{"compound": "AsNbPTa", "space_group": "Imm2, orthorhombic", "method": "PET-OMat-S (machine-learned potential)", "V/N [A^3/atom]": 16.9}
{"compound": "(10-10)-oriented CdLi surface", "space_group": "R-3m, rhombohedral", "system": "thickness t = 6.1 Å", "method": "DFT (PBEsol)", "electron work function [eV]": 3.61}